First-principles data

| crystal | space group | case | method | d_min(Ag–Ag) [angstrom] | shortest Ag–Co distance [angstrom] | shortest Ag–Si distance [angstrom] | d_min(Co–Co) [angstrom] | shortest Co–Si distance [angstrom] | d_min(Si–Si) [angstrom] |
|---|---|---|---|---|---|---|---|---|---|
| cubic cobalt disilicide | Fm-3m, no. 225 | silver atoms randomly occupying cobalt lattice sites, 36% of Co sites, equivalent to 12.1 per 100 total lattice sites | DFT-PBEsol | 3.49 | 3.64 | 2.45 | 3.65 | 2.23 | 2.42 |